First-principles data

gas-phase EI fragmentation CFBr2I + e⁻ → [CBr2I]⁺ + F + 2e⁻ by PBE0-D3(BJ)//ωB97X-D3(BJ) → thermochemical threshold energy at 0 K 11.91 eV
amorphous SiO2 with 4.1 OH per nm², Si atom (in C3H7ClSi; bonded to C and Cl, and to 2 O of the surface) of the adsorbed product of the step O-H* + O-Si(nPr)Cl2* → (O)2Si(nPr)Cl* + HCl (earlier: Si(nPr)Cl3 binds at O-H and loses Cl as HCl), coverage 0.69 per nm² by r²SCAN ΔSCF on r²SCAN+rVV10 geometries (remark: not checked against measurements; one small patch, and a learned potential made the glass; the surface is metastable, as it has a lower form; the product may have lower forms) → core-level Si 2p3/2 binding-energy shift (relative to Si bonded to C and 3 Cl in gaseous Si(nPr)Cl3) -0.40 eV, initial-state part of the Si 2p3/2 shift (relative to Si bonded to C and 3 Cl in gaseous Si(nPr)Cl3) -0.09 eV, final-state (screening) part of the Si 2p3/2 shift (relative to Si bonded to C and 3 Cl in gaseous Si(nPr)Cl3) -0.31 eV
OH- and NH-terminated β-Si3N4(0001) (6.0 OH/nm², 6.0 NH/nm²), HfCl4 adsorbed on a full inhibitor layer of bis(dimethylamino)dimethylsilane (bound by SiMe2(NMe2)2 + H* → SiC4H12N* + C2H7N; 2.0 per nm²), 1.50 nm² cell by r²SCAN+rVV10 (remark: not checked against measurements; the slab has a lower form) → molecular adsorption energy (negative if bound) -0.83 eV
diamond cubic Si [Fd-3m], interstitial N, neutral, 1 unpaired electron, 1e20 defects/cm³, 300 K, relaxation-time approximation by HSE06 (partly with r²SCAN force constants) + T-matrix and Boltzmann transport (remark: the same calculation in r2SCAN missed its lab check; leaves out scattering by the defect's spin or reorientation; from a small supercell, whose images affect the defect strongly) → phonon frequency (below which 50% of the heat is carried) 1.7 THz, phonon mean free path (below which 50% of the heat is carried) 1900 nm